Computed values

Calculations on PdNi₃ (Fm3̄m, No. 225) (at 4 GPa) with MACE-MPA-0 (machine-learned potential) yield a lowest optical phonon frequency at Γ (imaginary shown as negative) of 167.8 cm^-1.

With PBEsol, we obtain for BiAgO₂ (P4mm, No. 99) a lowest optical phonon frequency at Γ (imaginary shown as negative) of 93.70 cm^-1.

With TPSS, we obtain for a sheet of TiS2 a lowest optical phonon frequency at Γ (imaginary shown as negative) of 121.0 cm^-1.

With PBEsol, we obtain for KBaF3 (Pm-3m) a lowest optical phonon frequency at Γ (imaginary shown as negative) of -168.3 cm^-1, an ε∞ (isotropic average) of 2.410, a long-wavelength refractive index n∞ averaged over polarisation directions of 1.552 and a linear birefringence (e-ray index minus o-ray index) of 0.000.

Calculations on orthorhombic TiBaO₃ (+2.4% biaxial strain in the (100) plane) with PBE yield a lowest optical phonon frequency at Γ (imaginary shown as negative) of 133.0 cm^-1.

Calculations on Al₂CuNi (P4/mmm, No. 123) with MACE-MPA-0 (machine-learned potential) yield a lowest optical phonon frequency at Γ (imaginary shown as negative) of 133.7 cm^-1.

With PBEsol, we obtain for elpasolite LuLiCs₂Cl₆ a lowest optical phonon frequency at Γ (imaginary shown as negative) of 50.57 cm^-1 and an ε∞ (isotropic average) of 3.076.

With PET-OMat-S (machine-learned potential), we obtain for RbGe₂AsBr₂ (P6̄m2, No. 187) a lowest optical phonon frequency at Γ (imaginary shown as negative) of 39.72 cm^-1.